First-principles data

NbAl (I41/amd, tetragonal) by r2SCAN meta-GGA -> in-plane ρλ product 17.92 10⁻¹⁶ Ω m², ρ_0λ along c 8.241 10⁻¹⁶ Ω m²
rock-salt LaS (Fm-3m), -2% biaxial strain in the (001) plane by r2SCAN meta-GGA -> in-plane ρλ product 10.86 10⁻¹⁶ Ω m², ρ_0λ along c 11.88 10⁻¹⁶ Ω m², strain-induced change in total energy 15.33 meV/atom, avg. in-plane stress (+ = tension) -5.057 GPa
MoB2 (P6/mmm, hexagonal), lattice parameters set to VB2 values by optB86b-vdW -> in-plane ρλ product 5.353 10⁻¹⁶ Ω m², ρ_0λ along c 4.132 10⁻¹⁶ Ω m²
MoGeSi (I4mm, tetragonal) by DFT (PBEsol) -> in-plane ρλ product 62.06 10⁻¹⁶ Ω m², ρ_0λ along c 45.43 10⁻¹⁶ Ω m², Voigt-Reuss-Hill Poisson ratio ν_VRH 0.170, isotropic aggregate V_P 7.384 km s⁻¹, transverse wave speed c_T in a polycrystalline solid 4.658 km s⁻¹, elastic Debye temperature θ_D 632.6 K
WC-type MoC by r2SCAN meta-GGA -> in-plane ρλ product 15.83 10⁻¹⁶ Ω m², ρ_0λ along c 20.27 10⁻¹⁶ Ω m²
rock-salt TiN, +0.8% uniaxial strain parallel to [111] by r2SCAN meta-GGA -> in-plane ρλ product 5.959 10⁻¹⁶ Ω m², ρ_0λ along c 6.131 10⁻¹⁶ Ω m², strain-induced change in total energy 0.816 meV/atom, applied uniaxial stress (σ > 0 for tension) 3.465 GPa
TiAl2 (I4/mmm) by r2SCAN meta-GGA -> in-plane ρλ product 12.38 10⁻¹⁶ Ω m², ρ_0λ along c 14.96 10⁻¹⁶ Ω m²
NiAgCu2 (P4/mmm, tetragonal) by r2SCAN meta-GGA -> in-plane ρλ product 9.573 10⁻¹⁶ Ω m², ρ_0λ along c 8.522 10⁻¹⁶ Ω m², Voigt-Reuss-Hill Poisson ratio ν_VRH 0.354, isotropic aggregate V_P 4.809 km s⁻¹, transverse wave speed c_T in a polycrystalline solid 2.284 km s⁻¹, elastic Debye temperature θ_D 328.7 K
B2 AuZn, +1% uniaxial strain parallel to [111] by WC -> in-plane ρλ product 8.154 10⁻¹⁶ Ω m², ρ_0λ along c 8.020 10⁻¹⁶ Ω m²
fluorite-type LaH2 (Fm-3m, cubic), biaxially strained by -1.5% in the (001) plane, cell otherwise fixed by DFT (PBEsol) -> in-plane ρλ product 16.18 10⁻¹⁶ Ω m², ρ_0λ along c 16.75 10⁻¹⁶ Ω m², strain-induced change in total energy 3.075 meV/atom, avg. in-plane stress (+ = tension) -2.310 GPa
Mo (Im-3m), +1% uniaxial strain along [111] by revPBE -> in-plane ρλ product 6.244 10⁻¹⁶ Ω m², ρ_0λ along c 6.187 10⁻¹⁶ Ω m², strain-induced change in total energy 1.437 meV/atom, applied uniaxial stress (σ > 0 for tension) 2.664 GPa
Cu (Fm-3m), -1.6% biaxial strain in the (001) plane by DFT (PBE) -> in-plane ρλ product 6.757 10⁻¹⁶ Ω m², ρ_0λ along c 6.623 10⁻¹⁶ Ω m², strain-induced change in total energy 2.276 meV/atom, avg. in-plane stress (+ = tension) -2.213 GPa
ScC2 (P6/mmm, hexagonal), lattice parameters set to ScB2 values by r2SCAN meta-GGA -> in-plane ρλ product 5.088 10⁻¹⁶ Ω m², ρ_0λ along c 9.989 10⁻¹⁶ Ω m²
MoAg (P4/nmm, tetragonal), lattice parameters set to ZrAg values by r2SCAN meta-GGA -> in-plane ρλ product 9.337 10⁻¹⁶ Ω m², ρ_0λ along c 15.33 10⁻¹⁶ Ω m²
MoNbSi (P3m1, trigonal), lattice parameters set to TaNbSi values by DFT (PBEsol) -> in-plane ρλ product 8.267 10⁻¹⁶ Ω m², ρ_0λ along c 8.812 10⁻¹⁶ Ω m²
face-centered cubic Pd, biaxially strained by +2.25% in the (001) plane, cell otherwise fixed by WC -> in-plane ρλ product 4.216 10⁻¹⁶ Ω m², ρ_0λ along c 4.293 10⁻¹⁶ Ω m², strain-induced change in total energy 19.17 meV/atom, avg. in-plane stress (+ = tension) 8.349 GPa
WTaN2 (P3m1, trigonal) by DFT (PBEsol) -> in-plane ρλ product 8.706 10⁻¹⁶ Ω m², ρ_0λ along c 11.28 10⁻¹⁶ Ω m²
B2 RuAl (Pm-3m, cubic), (001) in-plane biaxial strain of -2% by DFT (PBE) -> in-plane ρλ product 5.493 10⁻¹⁶ Ω m², ρ_0λ along c 5.735 10⁻¹⁶ Ω m², strain-induced change in total energy 11.65 meV/atom, avg. in-plane stress (+ = tension) -6.966 GPa
rock-salt NbC, (001) in-plane biaxial strain of +1% by DFT (PBE) -> in-plane ρλ product 7.297 10⁻¹⁶ Ω m², ρ_0λ along c 7.318 10⁻¹⁶ Ω m², strain-induced change in total energy 4.921 meV/atom, avg. in-plane stress (+ = tension) 6.973 GPa
hcp Li, -1.5% uniaxial strain parallel to [0001] by DFT (PBEsol) -> in-plane ρλ product 9.711 10⁻¹⁶ Ω m², ρ_0λ along c 9.532 10⁻¹⁶ Ω m²
L11 PtCu (R-3m), +3% biaxial strain in the (0001) plane by DFT (PBE) -> in-plane ρλ product 6.886 10⁻¹⁶ Ω m², ρ_0λ along c 18.05 10⁻¹⁶ Ω m²
AlB2-type YB2 by r2SCAN meta-GGA -> in-plane ρλ product 11.19 10⁻¹⁶ Ω m², ρ_0λ along c 15.07 10⁻¹⁶ Ω m²
Ti (Fm-3m), +1.6% biaxial strain in the (111) plane, other dimensions held by DFT-LDA -> in-plane ρλ product 5.261 10⁻¹⁶ Ω m², ρ_0λ along c 5.568 10⁻¹⁶ Ω m²
NbMo2 (P-3m1) by DFT-LDA -> in-plane ρλ product 6.666 10⁻¹⁶ Ω m², ρ_0λ along c 6.364 10⁻¹⁶ Ω m²
Ca2N (R-3m, rhombohedral) by WC -> in-plane ρλ product 22.42 10⁻¹⁶ Ω m², ρ_0λ along c 310.6 10⁻¹⁶ Ω m²
γ-TiAl (P4/mmm, tetragonal) by optB88-vdW -> in-plane ρλ product 8.172 10⁻¹⁶ Ω m², ρ_0λ along c 10.80 10⁻¹⁶ Ω m²